Compound  Symmetry  Case  Method  Remark  Te 3d binding-energy shift from the defect-free crystal in the initial-state approximation (average of 4 atoms 2.9 Å from the defect center) [eV]  Cd 3d binding-energy shift from the defect-free crystal in the initial-state approximation (average of 11 atoms 4.7 Å from the defect center) [eV]
zinc-blende CdTe  F-43m  Pb on Cd's site, charge +2  DFT (r2SCAN)  such values missed their lab check, which had only other elements  1.14  0.56